tetragonal GdFe2B2(101) slab (I4/mmm), d_slab = 6.7 Å by rev-vdW-DF2+U+SOC -> work function 4.8 eV
Ba2MgSn6 (P-3m1), (10-10) surface, 12.0 Å film by HISS -> work function 2.9 eV